Simulation summary

compound; symmetry; case; method; remark; result
the reaction SiIOH* → OH* + SiI* on Si-terminated Mo3Si(110); -; -; rev-vdW-DF2; this method missed its lab check; barrier height from the adsorbed reactant to the transition state 0.56 eV
amorphous SiO2 terminated with free OH groups at 1.4 per nm²; -; etch step (*O)3SiF + HF(g) + H2O(g) → (*O)2SiF2 + *OH + H2O(g) (HF breaking the Si-O back bond, with H2O as the proton's relay), at the Si that starts bonded to F at 1.58, O at 1.62, O at 1.64 and O at 1.66 Å, whose 1.66 Å bond breaks, 1.45 nm² cell; HSE06-D3(BJ)//r2SCAN+rVV10; "r2SCAN+rVV10 missed its lab check on barriers; one patch of a glass that a learned potential made; one site of one small amorphous model; other bonds change too; the surface is metastable, as it has a lower form"; overall Ea (max. rise from any state to a later one, incl. desorption) 0.48 eV
wz-GaN with a cation-site Lu concentration of 16.7%; -; (0001) film at -2% biaxial strain, one quasi-random Ga40Lu8N48 cell; r2SCAN+rVV10; -; "effective coordination number around Ga 4.0; mean bond length of gallium atoms 1.940 angstrom; effective coordination number around Lu 4.0; mean bond length of lutetium atoms 2.137 angstrom; effective coordination number around N 3.8; mean bond length of nitrogen atoms 1.958 angstrom"
a rearranged form of amorphous Al2O3 with OH, after replacing 5.4 OH per nm² by F; -; 1.11 nm² cell; r2SCAN+rVV10; "a rebuilt layer, which a real surface needn't reach; one patch of a glass that a learned potential made"; "mean net atomic charge (Bader) before modification, surface Al that gains 1 added F neighbours 2.58 e; q_Al from Bader analysis, averaged over surface Al with 1 bonded added F, after modification 2.59 e; average backbond length to O before the modification for surface Al bound to 1 of the added F (intact backbonds only) 1.832 angstrom; average backbond length to O after the modification for surface Al bound to 1 of the added F (intact backbonds only) 1.819 angstrom"
O at an interstitial site in amorphous In-Ga-Zn oxide (In:Ga:Zn = 2:1:2 at. ratio); -; at a site where it rests at charge 0 as a peroxide ion, with O bonded to Ga at 2.05 Å, In at 2.24 Å, and O bonded to Ga at 1.91 Å, In at 2.21 Å, Fermi level at the conduction band minimum, against ½O2; HSE06 hybrid DFT; "a learned potential made the glass; not checked against measurements, and a related check on crystals missed; one site in one model"; "E_form, charge state 0 1.06 eV; E_form, charge state -2 -0.35 eV"
isolated neutral Nb–Nb atom pair; -; lowest electronic state found, spin-unrestricted; scalar-relativistic r2SCAN; -; "difference between the numbers of majority- and minority-spin electrons at 0.9 Å 0.00; difference between the numbers of majority- and minority-spin electrons at 1 Å 0.00; difference between the numbers of majority- and minority-spin electrons at 1.1 Å 0.00; difference between the numbers of majority- and minority-spin electrons at 1.2 Å 0.00; difference between the numbers of majority- and minority-spin electrons at 1.3 Å 0.00; difference between the numbers of majority- and minority-spin electrons at 1.4 Å 0.00"
near-interface Si dangling bond backed by three N, Si3N4 on the polar faces of GaN; -; 1.0 Å into the amorphous Si3N4 from interface 2, the N face, (000-1), of GaN against Si3N4, total charge 0, reaction: Si-H + NH3 → Si-NH2 + H2; r2SCAN + transition-state theory with a kT/h prefactor; "one path at one site in one model; not checked against measurements"; "log10(k_forward [s⁻¹]), ZPE included, at 125 °C -10.5; log10(k_forward [s⁻¹]), ZPE included, at 400 °C -0.7; log10 of the reverse-reaction rate per second with zero-point vibrational energy correction, 125 °C -1.8; log10 of the reverse-reaction rate per second with zero-point vibrational energy correction, 400 °C 4.5"
Cu2O(100) with 5.6 bridging OH per 100 Å² (model for the native oxide on copper); -; "reaction Ru(cymene)(chd) → Ru(cymene)* + chd (with one of the surface's OH pulled off it and onto the Ru in the product's settled form; Ru(cymene)(chd) = (1,3-cyclohexadiene)(p-cymene)ruthenium), 1.43 nm² cell"; r2SCAN+rVV10; not checked against measurements; "ΔE, separated reactants → adsorbed products 0.06 eV; E(separated products) − E(separated reactants) 0.85 eV; E(separated products) − E(separated reactants), with the surface annealed 0.64 eV; product desorption energy 0.79 eV"
N2H4(ads) → 2 NH2(ads) on Mo(110) with 10.7 preadsorbed F atoms per nm²; -; 1.12 nm² cell; harmonic transition-state theory on r2SCAN+rVV10//rev-vdW-DF2; "the same calculation in rev-vdW-DF2 missed its lab check on clean surfaces' barriers; the layer has a lower arrangement that the search missed"; "lg(k_fwd/s⁻¹) at 200 °C 7.0; lg(k_fwd/s⁻¹) at 300 °C 8.2; lg(k_fwd/s⁻¹) at 400 °C 9.0; log10 of the backward rate constant in site⁻¹ s⁻¹ at 300 °C and unit coverages -14.0"
N-doped amorphous Ga-Zn-O (one N_O, Ga:Zn = 1:5); -; at an O site originally bonded to Zn at 1.88 Å, Zn at 1.90 Å, Ga at 1.98 Å; HSE06 hybrid DFT; "a learned potential made the glass; not checked against measurements, and a related check on crystals missed; the RPA puts such levels lower in energy; one site in one model; includes a lasting rearrangement of the glass"; charge-state transition level (-/+) under the CBM 0.61 eV
amorphous In-Ga-Zn oxide (In:Ga:Zn = 2:3:1); -; "In atom (bonded to 6 O; 2.12 Å from the defect) at an O vacancy (charge +2; the missing O was bonded to 1 In and 2 Ga; nearest metals In at 2.1 Å, Ga at 2.3 Å, Ga at 2.5 Å, Ga at 2.6 Å and Ga at 3.5 Å)"; r2SCAN meta-GGA; "such values missed their lab check, which had only other elements; a learned potential made the glass"; "C_Q(¹¹⁵In) 350 MHz; EFG asymmetry parameter η 0.05"
a-Si3N4 slab terminated by NH2 (4.3 nm⁻²) and NH (4.3 nm⁻²); -; "reaction [C5H7O2]* + Hf(MeCp)2Me(OMe) → Me* + [C5H7O2]Hf(MeCp)2(OMe) (Hf(MeCp)2Me(OMe) = methoxo(methyl)bis(methylcyclopentadienyl)hafnium) at a full inhibitor layer of acetylacetone (enol) (bound by Hacac + NH2* → C5H7O2* + NH3; 3.4 per nm²), less one molecule per cell,, 1.16 nm² cell"; r2SCAN+rVV10; "not checked against measurements; a higher saddle may lie on the way; an unconfirmed saddle; its edge-sharing tetrahedra may be unusually reactive; one patch of a glass that a learned potential made; the slab has a lower form"; "ETS relative to the separated reactants 2.49 eV; activation barrier from the adsorbed state 3.40 eV"
an O vacancy with added H near the interface of amorphous SiO2 on amorphous InGaZnO4 (model 2); -; 3.2 Å into the amorphous InGaZnO4 from interface 1; r2SCAN meta-GGA; "one site in one model; shallow levels aren't counted; the passivant doesn't stay bonded at the defect; includes a wider rearrangement of the stack"; charge state stable throughout the band gap of amorphous InGaZnO4 3 e
gas-phase dissociative attachment (e + Ta(SiCl3)Cl4 → SiCl3 + TaCl4⁻); -; -; B2GP-PLYP-D3(BJ)//ωB97X-D3(BJ); "not checked against measurements; a ground state's spin is unsure"; Eth (thermochemical, 0 K) 0.46 eV
gaseous SiF2I2; -; -; PBE0-D3(BJ); -; "μD 1.19 D; HOMO energy -8.10 eV; calculated frontier orbital energy gap 6.43 eV; zero-point energy 21.5 kJ mol⁻¹; standard molar entropy at 298 K 363 J/(mol K)"
Ir(100) with one Ir atom 3.8 Å below the surface replaced by Ru; -; -; rev-vdW-DF2; "this method missed its lab check on pure metals; the real surface reconstructs, unlike this one"; substitutional energy of Ru at the Ir site (μ_Ru and μ_Ir from the pure solids) -0.11 eV
bare Cu(110); -; HfCl4 adsorbed, 1.08 nm² cell; r2SCAN+rVV10; -; "minimum Hf(molecule)–Cu(surface) distance 2.73 angstrom; minimum Cl(molecule)–Cu(surface) distance 2.32 angstrom; maximum fractional increase in the molecule's Hf-Cl bond length upon adsorption 7 %; total Bader charge of the adsorbed molecule -0.41 e"
the reaction Si2H6* → 2 SiH3* on Ru(0001) precovered with 11.8 O per nm²; -; 1.02 nm² cell; r2SCAN+rVV10//rev-vdW-DF2; "not checked against measurements; it may split as it lands"; ΔE of reaction with adsorbates at infinite separation -1.57 eV
non-crystalline In–Ga–Zn oxide with [In]:[Ga]:[Zn] = 1:1:2; -; "O atom (bonded to 1 In, 1 Ga and 2 Zn; 2.92 Å from the defect) at an O vacancy (charge +2; the missing O was bonded to 1 Ga and 2 Zn; nearest metals Zn at 1.9 Å, Zn at 2.1 Å, Ga at 2.6 Å, Ga at 3.1 Å and Zn at 3.2 Å)"; LAK on r2SCAN geometries; "such values missed their lab check; a learned potential made the glass"; NQCC C_Q for ¹⁷O -3.60 MHz
a-SiOₓ (x = 1.5, Si44O66 model); -; reaction Si-O + HF → Si-F + H-O of one molecule with one Si-O bond, at one 1.65 Å bond picked for a low product, with the attacked Si bonded to 2 O and 2 Si, and the leaving O to 2 Si at an angle of 153° to the bond; transition-state theory on r2SCAN+rVV10; "not checked against measurements; the glass is a bond-switching model; may be several orders of magnitude too high; no tunnelling or back reaction"; "decadic logarithm of the rate coefficient in s⁻¹ for a molecule in the site neighbouring the bond at 25 °C -2.1; log₁₀ of the pseudo-first-order rate constant per bond in s⁻¹, in equilibrium with gas at 1 bar and 25 °C -2.4"
surface reaction Si2H6* → SiH3SiH2* + H* on the silicon-terminated (111) face of C54-phase TiSi2 at an initial CH3CH(CH3)O coverage of 4.4 per nm²; -; 1.36 nm² cell; harmonic transition-state theory on rev-vdW-DF2; "this method missed its lab check on clean surfaces' barriers; the surface itself rearranges; the layer rearranges into a higher form than its reference, and a lower one may exist; an adsorbed state may be short-lived; the layer has a lower arrangement that the search missed; counts from the reactant's rearranged layer; the top may be too high, as its layer is in a higher form than the reactant's; the search may have missed a lower arrangement of the layer; the barrier may be far too high, as the top wasn't joined to the reactant; no saddle, as the path falls straight to the products; further bonds break past the saddle"; log10 of the backward rate constant in site⁻¹ s⁻¹ at 300 °C and unit coverages 7.1
the aqueous equilibrium [NbO(C6H5O2)(OH)2(H2O)] ⇌ [NbO(C6H4O2)(OH)2(H2O)]⁻ + H⁺; -; ligand, in any protonation state: catecholate; ωB97M-V/SMD//B3LYP-D4 with no outer waters and a literature proton hydration energy; "this method missed its lab check; the method's mean absolute error on like measurements is 4.1 log units"; "pK_a at 25 °C -0.9; standard reaction Gibbs energy at 25 °C -4.9 kJ mol⁻¹"
an isolated pair of neutral Be and S atoms; -; lowest electronic state found, relative to the separate atoms; scalar-relativistic ωB97M-V; not checked against measurements; "potential energy of interaction with the atoms 1.3 Å apart 1.755 eV; potential energy of interaction with the atoms 1.4 Å apart -0.854 eV; potential energy of interaction with the atoms 1.5 Å apart -2.373 eV"
non-crystalline In–Ga–Zn oxide with [In]:[Ga]:[Zn] = 2:1:3; -; "Zn atom (neighbours O at 1.90, 1.95 and 1.96 Å; nearest metal Ga at 2.88 Å; 1.91 Å from the defect) at an O vacancy (charge +1; the missing O was bonded to 1 Ga and 3 Zn; nearest metals Ga at 1.8 Å, Zn at 1.9 Å, Zn at 2.4 Å, Zn at 2.4 Å and Zn at 3.3 Å)"; LAK on r2SCAN geometries; "a learned potential made the glass; it may ionize in a larger cell; this form is never the stable one in HSE06"; "s-channel spin population in the atom's projector augmented-wave sphere 0.029 electrons; p contribution to the atom's net spin in its projector augmented-wave (PAW) sphere 0.040 electrons; spin-up minus spin-down d occupation in the atom's PAW sphere 0.010 electrons"
wurtzite GaN; P6_3mc; fluorine in an interstitial position paired with a gallium-site vacancy, charge -1, spin 1/2, about C1 symmetry, nucleus: F with 1 N at 1.44 Å, part of the defect, 2.51 Å from the atom with the most spin; PBEsol on HSE06 geometries; in a test radical the isotropic part was over 25% off the all-electron value; "isotropic ¹⁹F hyperfine coupling constant -59.7 MHz; ¹⁹F dipolar hyperfine coupling T (A∥ = A_iso + 2T) 61.7 MHz"
argutite (GeO2); -; copper at the germanium position, in its lowest form at each charge; HSE06 hybrid DFT; "the supercell may bias an open shell's anisotropy; not checked against measurements"; "ΔE_form at ε_vol = -1.5% (hydrostatic), q = -1, EF at VBM 52 meV; ΔE_form at ε_vol = +1.5% (hydrostatic), q = -1, EF at VBM -52 meV; formation energy at -2% (001) biaxial strain relative to the unstrained crystal, charge state -1, Fermi level at the valence band maximum 86 meV; formation energy at +2% (001) biaxial strain relative to the unstrained crystal, charge state -1, Fermi level at the valence band maximum -52 meV; change in defect formation energy at -1% strain under uniaxial stress along [100], charge state -1, Fermi level at the VBM 15 meV; change in defect formation energy at +1% strain under uniaxial stress along [100], charge state -1, Fermi level at the VBM -4 meV"
gaseous SnH2(py); -; name: dihydrido(pyridine)tin; ωB97X-D3(BJ); -; "q_Hirshfeld(Sn) 0.04 e; q_Hirshfeld of each terminal H on the central Sn -0.16 e; Hirshfeld charge on the pyridine ligand 0.28 e"
third transition state in the aqueous cleavage of the Si-N bond of Si(NH2)2F-NHSiH3 (a cluster model of silicon nitride) by NH2OH (by its O); -; "3 further explicit waters, etchant at 1 mol/L, associative path; at this point: H transfer"; B3LYP-D4/C-PCM; -; "Si(central)–N(leaving) bond length 1.764 angstrom; modulus of the imaginary frequency ωi 701 cm⁻¹"
removal of one chlorine atom from an isolated TiCl2(OH)2 molecule to leave TiCl(OH)2; -; -; ωB97M-V//ωB97X-D3(BJ); not checked against measurements; BDE(0 K) 3.87 eV
free pair of neutral niobium and gold atoms; -; lowest electronic state found, relative to the separate atoms; scalar-relativistic MP2; not checked against measurements; potential energy of interaction with the atoms 2.2 Å apart -2.267 eV
otherwise H-terminated Si(001)-(2×1); -; "reaction GeH4(g) → GeH3* + H* (dissociative adsorption; GeH3 goes to the Ge atom and H to the Si atom) at the two atoms of one dimer (bare Si and bare Ge), 2.36 nm² cell"; transition-state theory on r2SCAN+rVV10; this method missed its lab check on barriers; "log₁₀ of the rate of crossing the barrier from the gas, per free site, in s⁻¹, at p = 1 Torr and T = 400 °C 2.6; log₁₀ of the rate of crossing the barrier from the gas, per free site, in s⁻¹, at p = 1 Torr and T = 600 °C 2.7; log₁₀ of the rate of crossing the barrier from the gas, per free site, in s⁻¹, at p = 1 Torr and T = 800 °C 2.9; log₁₀ of the rate of crossing the barrier from the gas, per free site, in s⁻¹, at p = 1 Torr and T = 1000 °C 3.0; log10 of the rate constant in s⁻¹ from the adsorbed state at 400 °C 9.6; log10 of the rate constant in s⁻¹ from the adsorbed state at 600 °C 10.2"
gas-phase reaction cyclo[CH(SiH3)CHCHCHCH] → Cp + SiH3; -; -; optB88-vdW//PBE0-D3(BJ); -; molar reaction enthalpy at 298 K 280.0 kJ mol⁻¹